Simulation summary

When LaSeCl (space group #62) (temperature: 600 K) is calculated with r²SCAN+rVV10, the lattice thermal conductivity κ<sub>L</sub> of an individual 100 nm crystallite along the a axis is 1.2 W/mK, the b-axis lattice thermal conductivity of a single 100 nm grain is 1.2 W/mK and the intragrain lattice thermal conductivity along c for a grain size of 100 nm is 1.0 W/mK.
When AsP<sub>3</sub> (space group #8) (temperature: 600 K) is calculated with r²SCAN+rVV10, the lattice thermal conductivity κ<sub>L</sub> of an individual 100 nm crystallite along the a axis is 2.7 W/mK, the b-axis lattice thermal conductivity of a single 100 nm grain is 14 W/mK and the intragrain lattice thermal conductivity along c for a grain size of 100 nm is 7.9 W/mK.
We ran r2SCAN on Sm(SO<sub>4</sub>)(OH) (samarium hydroxide sulfate) (space group #14) (temperature: 300 K) and found that its lattice thermal conductivity κ<sub>L</sub> of an individual 100 nm crystallite along the a axis is 2.5 W/mK, its b-axis lattice thermal conductivity of a single 100 nm grain is 1.7 W/mK and its intragrain lattice thermal conductivity along c for a grain size of 100 nm is 1.9 W/mK.
When Hf5Si4 (space group P41212) (at 300 K) is calculated with r2SCAN (remark: metallic, and in good metals electrons carry most of the heat; the lattice part leaves out scattering by electrons, so may be too high), the lattice thermal conductivity κ<sub>L</sub> of an individual 100 nm crystallite along the a axis is 4.3 W/mK, the b-axis lattice thermal conductivity of a single 100 nm grain is 4.3 W/mK and the intragrain lattice thermal conductivity along c for a grain size of 100 nm is 3.6 W/mK.
We ran r2SCAN on Li<sub>3</sub>CeSb<sub>2</sub> (space group #164) (temperature: 600 K) and found that its lattice thermal conductivity κ<sub>L</sub> of an individual 100 nm crystallite along the a axis is 1.8 W/mK, its b-axis lattice thermal conductivity of a single 100 nm grain is 1.8 W/mK and its intragrain lattice thermal conductivity along c for a grain size of 100 nm is 1.4 W/mK.
When BaSr<sub>2</sub>In<sub>6</sub>O<sub>12</sub> (space group #174) (temperature: 300 K) is calculated with r2SCAN, the lattice thermal conductivity κ<sub>L</sub> of an individual 100 nm crystallite along the a axis is 2.1 W/mK, the b-axis lattice thermal conductivity of a single 100 nm grain is 2.1 W/mK and the intragrain lattice thermal conductivity along c for a grain size of 100 nm is 6.1 W/mK.
When 10H-silicon carbide (space group #156) (temperature: 300 K) is calculated with r2SCAN, the lattice thermal conductivity κ<sub>L</sub> of an individual 100 nm crystallite along the a axis is 98 W/mK, the b-axis lattice thermal conductivity of a single 100 nm grain is 98 W/mK and the intragrain lattice thermal conductivity along c for a grain size of 100 nm is 55 W/mK.
When BaS<sub>3</sub> (barium trisulfide) (space group #113) (temperature: 300 K) is calculated with r²SCAN+rVV10, the lattice thermal conductivity κ<sub>L</sub> of an individual 100 nm crystallite along the a axis is 1.4 W/mK, the b-axis lattice thermal conductivity of a single 100 nm grain is 1.4 W/mK and the intragrain lattice thermal conductivity along c for a grain size of 100 nm is 1.4 W/mK.
We ran r2SCAN on Ho2Te4O11 (space group C2/c) (at 600 K) and found that its lattice thermal conductivity κ<sub>L</sub> of an individual 100 nm crystallite along the a axis is 1.7 W/mK, its b-axis lattice thermal conductivity of a single 100 nm grain is 1.3 W/mK and its intragrain lattice thermal conductivity along c for a grain size of 100 nm is 1.2 W/mK.
When SrSe<sub>2</sub> (space group #140) (temperature: 300 K) is calculated with r²SCAN+rVV10, the lattice thermal conductivity κ<sub>L</sub> of an individual 100 nm crystallite along the a axis is 2.7 W/mK, the b-axis lattice thermal conductivity of a single 100 nm grain is 2.7 W/mK and the intragrain lattice thermal conductivity along c for a grain size of 100 nm is 2.2 W/mK.
We ran r2SCAN on K2ThF6 (space group P-62m, hexagonal) (calculated at 300 K) and found that its lattice thermal conductivity κ<sub>L</sub> of an individual 100 nm crystallite along the a axis is 1.0 W/mK, its b-axis lattice thermal conductivity of a single 100 nm grain is 1.0 W/mK and its intragrain lattice thermal conductivity along c for a grain size of 100 nm is 2.4 W/mK.
We ran r2SCAN on antiferroelectric orthorhombic lead hafnate (temperature: 300 K) and found that its lattice thermal conductivity κ<sub>L</sub> of an individual 100 nm crystallite along the a axis is 1.0 W/mK, its b-axis lattice thermal conductivity of a single 100 nm grain is 1.2 W/mK and its intragrain lattice thermal conductivity along c for a grain size of 100 nm is 1.2 W/mK.
When MnPtS<sub>4</sub> (space group #12) (temperature: 600 K) is calculated with r²SCAN+rVV10, the lattice thermal conductivity κ<sub>L</sub> of an individual 100 nm crystallite along the a axis is 3.0 W/mK, the b-axis lattice thermal conductivity of a single 100 nm grain is 20 W/mK and the intragrain lattice thermal conductivity along c for a grain size of 100 nm is 11 W/mK.
When CdBe4Te5 (space group I-4m2) (at 600 K) is calculated with r²SCAN+rVV10, the lattice thermal conductivity κ<sub>L</sub> of an individual 100 nm crystallite along the a axis is 4.5 W/mK, the b-axis lattice thermal conductivity of a single 100 nm grain is 4.5 W/mK and the intragrain lattice thermal conductivity along c for a grain size of 100 nm is 1.1 W/mK.
When CuAu<sub>2</sub>PS<sub>4</sub> (space group #1) (temperature: 300 K) is calculated with r2SCAN, the lattice thermal conductivity κ<sub>L</sub> of an individual 100 nm crystallite along the a axis is 0.46 W/mK, the b-axis lattice thermal conductivity of a single 100 nm grain is 0.56 W/mK and the intragrain lattice thermal conductivity along c for a grain size of 100 nm is 0.46 W/mK.
We ran r2SCAN on FeSbS (space group P21/c) (at 300 K) and found that its lattice thermal conductivity κ<sub>L</sub> of an individual 100 nm crystallite along the a axis is 7.6 W/mK, its b-axis lattice thermal conductivity of a single 100 nm grain is 7.5 W/mK and its intragrain lattice thermal conductivity along c for a grain size of 100 nm is 7.8 W/mK.
When AlNbO4 (space group Pbcn) (at 300 K) is calculated with r2SCAN, the lattice thermal conductivity κ<sub>L</sub> of an individual 100 nm crystallite along the a axis is 5.9 W/mK, the b-axis lattice thermal conductivity of a single 100 nm grain is 3.1 W/mK and the intragrain lattice thermal conductivity along c for a grain size of 100 nm is 6.0 W/mK.
When AgNiAuF<sub>6</sub> (space group #163) (temperature: 300 K) is calculated with r²SCAN+U, the lattice thermal conductivity κ<sub>L</sub> of an individual 100 nm crystallite along the a axis is 1.7 W/mK, the b-axis lattice thermal conductivity of a single 100 nm grain is 1.7 W/mK and the intragrain lattice thermal conductivity along c for a grain size of 100 nm is 0.91 W/mK.
When Ba<sub>3</sub>(BO<sub>3</sub>)P (space group #194) (temperature: 300 K) is calculated with r2SCAN, the lattice thermal conductivity κ<sub>L</sub> of an individual 100 nm crystallite along the a axis is 1.4 W/mK, the b-axis lattice thermal conductivity of a single 100 nm grain is 1.4 W/mK and the intragrain lattice thermal conductivity along c for a grain size of 100 nm is 0.99 W/mK.
We ran r2SCAN on BaB4Se7 (space group Pmn21) (at 300 K) and found that its lattice thermal conductivity κ<sub>L</sub> of an individual 100 nm crystallite along the a axis is 1.6 W/mK, its b-axis lattice thermal conductivity of a single 100 nm grain is 2.6 W/mK and its intragrain lattice thermal conductivity along c for a grain size of 100 nm is 2.9 W/mK.
We ran r2SCAN on AgPdF<sub>3</sub> (space group #11) (temperature: 300 K) and found that its lattice thermal conductivity κ<sub>L</sub> of an individual 100 nm crystallite along the a axis is 1.0 W/mK, its b-axis lattice thermal conductivity of a single 100 nm grain is 2.4 W/mK and its intragrain lattice thermal conductivity along c for a grain size of 100 nm is 1.3 W/mK.
We ran r²SCAN+rVV10 on BaAu<sub>2</sub>GeSe<sub>2</sub>S<sub>2</sub> (space group #5) (temperature: 600 K) and found that its lattice thermal conductivity κ<sub>L</sub> of an individual 100 nm crystallite along the a axis is 0.58 W/mK, its b-axis lattice thermal conductivity of a single 100 nm grain is 0.27 W/mK and its intragrain lattice thermal conductivity along c for a grain size of 100 nm is 0.80 W/mK.
We ran r²SCAN+U on V(SeO<sub>3</sub>)<sub>2</sub> (space group #14) (temperature: 600 K) and found that its lattice thermal conductivity κ<sub>L</sub> of an individual 100 nm crystallite along the a axis is 2.6 W/mK, its b-axis lattice thermal conductivity of a single 100 nm grain is 1.4 W/mK and its intragrain lattice thermal conductivity along c for a grain size of 100 nm is 1.9 W/mK.
When Sr<sub>2</sub>ZnN<sub>2</sub> (space group #139) (temperature: 600 K) is calculated with r2SCAN, the lattice thermal conductivity κ<sub>L</sub> of an individual 100 nm crystallite along the a axis is 2.6 W/mK, the b-axis lattice thermal conductivity of a single 100 nm grain is 2.6 W/mK and the intragrain lattice thermal conductivity along c for a grain size of 100 nm is 3.4 W/mK.
When MnGeTeO6 (space group P-31c) (at 600 K) is calculated with r²SCAN+U, the lattice thermal conductivity κ<sub>L</sub> of an individual 100 nm crystallite along the a axis is 4.8 W/mK, the b-axis lattice thermal conductivity of a single 100 nm grain is 4.8 W/mK and the intragrain lattice thermal conductivity along c for a grain size of 100 nm is 2.2 W/mK.
When scheelite-type yttrium orthovanadate (temperature: 300 K) is calculated with r2SCAN, the lattice thermal conductivity κ<sub>L</sub> of an individual 100 nm crystallite along the a axis is 5.8 W/mK, the b-axis lattice thermal conductivity of a single 100 nm grain is 5.8 W/mK and the intragrain lattice thermal conductivity along c for a grain size of 100 nm is 4.8 W/mK.
We ran r²SCAN+rVV10 on Sr<sub>4</sub>CaTe<sub>5</sub> (space group #139) (temperature: 600 K) and found that its lattice thermal conductivity κ<sub>L</sub> of an individual 100 nm crystallite along the a axis is 2.9 W/mK, its b-axis lattice thermal conductivity of a single 100 nm grain is 2.9 W/mK and its intragrain lattice thermal conductivity along c for a grain size of 100 nm is 2.0 W/mK.
We ran r2SCAN on La6CrGe2S14 (space group P1) (at 600 K) and found that its lattice thermal conductivity κ<sub>L</sub> of an individual 100 nm crystallite along the a axis is 0.73 W/mK, its b-axis lattice thermal conductivity of a single 100 nm grain is 0.68 W/mK and its intragrain lattice thermal conductivity along c for a grain size of 100 nm is 0.68 W/mK.
We ran r2SCAN on Ba<sub>2</sub>Cu<sub>3</sub>O<sub>5</sub> (space group #65) (temperature: 300 K) and found that its lattice thermal conductivity κ<sub>L</sub> of an individual 100 nm crystallite along the a axis is 5.1 W/mK, its b-axis lattice thermal conductivity of a single 100 nm grain is 3.0 W/mK and its intragrain lattice thermal conductivity along c for a grain size of 100 nm is 2.3 W/mK.
We ran r2SCAN on Ti<sub>3</sub>Sn<sub>7</sub>O<sub>20</sub> (space group #65) (temperature: 600 K) and found that its lattice thermal conductivity κ<sub>L</sub> of an individual 100 nm crystallite along the a axis is 5.7 W/mK, its b-axis lattice thermal conductivity of a single 100 nm grain is 5.3 W/mK and its intragrain lattice thermal conductivity along c for a grain size of 100 nm is 6.0 W/mK.
We ran r2SCAN on Gd<sub>2</sub>Pd<sub>2</sub>O<sub>5</sub> (space group #84) (temperature: 600 K) and found that its lattice thermal conductivity κ<sub>L</sub> of an individual 100 nm crystallite along the a axis is 2.1 W/mK, its b-axis lattice thermal conductivity of a single 100 nm grain is 2.1 W/mK and its intragrain lattice thermal conductivity along c for a grain size of 100 nm is 3.3 W/mK.
When scheelite holmium orthovanadate (temperature: 300 K) is calculated with r2SCAN, the lattice thermal conductivity κ<sub>L</sub> of an individual 100 nm crystallite along the a axis is 4.8 W/mK, the b-axis lattice thermal conductivity of a single 100 nm grain is 4.8 W/mK and the intragrain lattice thermal conductivity along c for a grain size of 100 nm is 4.0 W/mK.